First-principles data

r²SCAN predicts that an N vacancy near the interface of SiO2 on the polar faces of Al0.25Ga0.75N (1.3 Å into the Al0.25Ga0.75N from interface 1, the metal face, (0001), of Al0.25Ga0.75N against SiO2) (remark: one site in one model; shallow levels aren't counted; the defect moves or rebonds away from this site) has a stable charge with the Fermi level at the VBM of Al0.25Ga0.75N of 3 e. HISS predicts that a •N≡Ga2Al dangling bond with an added F, near the interface of Si3N4 on polar-face Al0.25Ga0.75N (distance from interface 2 1.1 Å, within Al0.25Ga0.75N, (000-1) N-face in contact with Si3N4) (remark: one site in one model; shallow levels aren't counted; a lower structure may be missing; the passivant doesn't stay bonded at the defect; the defect moves or rebonds away from this site; a nearby site is lower; a lower state of another sort isn't counted; its depth differs with its charge) has a stable charge with the Fermi level at the VBM of Al0.25Ga0.75N of 0.00 e and a stable charge with the Fermi level at the CBM of Al0.25Ga0.75N of -2 e.